DFT results

stannite Cu2CdSiTe4 (I-42m), Bi substituting for Te, 1 in 16 by DFT (LDA) (remark: doubtful: it includes the strain energy of another functional's geometry) → energy of substitution 1.14 eV
kesterite-type CZTSe, phosphorus at the tin position, sublattice concentration 1/4 by DFT-HSE06 (remark: doubtful: it includes the strain energy of another functional's geometry) → energy of substitution 2.25 eV
ruthenium tetracarbonyl (No. 72), phosphorus at the oxygen position (site 1 of 2), sublattice concentration 1/16 by DFT-r2SCAN (remark: doubtful: it includes the strain energy of another functional's geometry) → energy of substitution 4.95 eV
La2Rh3AuSb4 (No. 21), zirconium at the lanthanum position, sublattice concentration 1/6 by vdW-DF-cx (remark: doubtful: it includes the strain energy of another functional's geometry) → energy of substitution 2.76 eV
HfNiAuAl (No. 164), zirconium at the hafnium position, sublattice concentration 1/8 by MACE-MPA-0 (machine-learned potential) → energy of substitution -0.04 eV
Sr3BSbO3 (No. 194), germanium at the antimony position, sublattice concentration 1/6 by DFT-HSE06 (remark: doubtful: it includes the strain energy of another functional's geometry) → energy of substitution 2.53 eV
FeAl6 (No. 63), arsenic at the aluminum position (site 3 of 3), sublattice concentration 1/24 by r2SCAN+rVV10 → energy of substitution 1.14 eV
C15 NbCr2, scandium at the niobium position, sublattice concentration 1/8 by PET-OMAD-S (machine-learned potential) → energy of substitution 0.21 eV
Cr23C6 (No. 225), manganese at the chromium position (3-fold site), sublattice concentration 1/23 by DFT-HSE06 → energy of substitution 0.93 eV
BaB2GeO6 (R-3), P substituting for O, 1 in 24 by DFT-r2SCAN → energy of substitution 6.93 eV
Hf2Ni9Al (No. 123), iron at the nickel position (site 3 of 4), sublattice concentration 1/36 by DFT-PBEsol → energy of substitution 1.01 eV
RuSn2 (No. 140), cadmium at the ruthenium position, sublattice concentration 1/8 by r2SCAN+SOC (remark: doubtful: it includes the strain energy of another functional's geometry) → energy of substitution 0.42 eV
Mg3Ag4Al (No. 166), zinc at the aluminum position, sublattice concentration 1/4 by DFT-HSE06 (remark: doubtful: it includes the strain energy of another functional's geometry) → energy of substitution 0.12 eV
4H-tin(IV) sulfide (No. 186), platinum at the tin position, sublattice concentration 1/8 by MACE-MPA-0 (machine-learned potential) (remark: doubtful: it includes the strain energy of another functional's geometry) → energy of substitution 0.07 eV
CuHg2InS4 (No. 31), silicon at the indium position, sublattice concentration 1/4 by optB86b-vdW (remark: doubtful: it includes the strain energy of another functional's geometry) → energy of substitution 0.69 eV
SrBi2O6 (No. 162), hafnium at the bismuth position, sublattice concentration 1/6 by vdW-DF-cx → energy of substitution -6.58 eV
CsCl-type IrAl, lithium at the iridium position, sublattice concentration 1/16 by DFT-r2SCAN → energy of substitution 0.79 eV
L12 TaCo3 (No. 221), copper at the cobalt position, sublattice concentration 1/24 by DFT (LDA) (remark: doubtful: it includes the strain energy of another functional's geometry) → energy of substitution 0.62 eV
Ge5Si (No. 4), tin at the germanium position (site 2 of 5), sublattice concentration 1/20 by DFT-PBEsol → energy of substitution 0.35 eV
silver zinc phosphate (No. 82), silicon at the phosphorus position, sublattice concentration 1/5 by DFT-PBEsol → energy of substitution 0.49 eV
Pt4Ni4Ge5Si3 (No. 8), cobalt at the nickel position (next to 3 Ge and 3 Si), sublattice concentration 1/8 by SevenNet-l3i5 (machine-learned potential) → energy of substitution 0.02 eV
RuNiGaAl (No. 47), silicon at the aluminum position, sublattice concentration 1/8 by PET-OMat-S (machine-learned potential) → energy of substitution 0.54 eV
TiPd4Al3 (No. 166), tin at the aluminum position (site 1 of 2), sublattice concentration 1/12 by DFT-PBEsol → energy of substitution 1.23 eV
Mg6InAl (No. 123), manganese at the magnesium position (next to 4 In and 8 Mg), sublattice concentration 1/24 by r2SCAN+rVV10 → energy of substitution 0.28 eV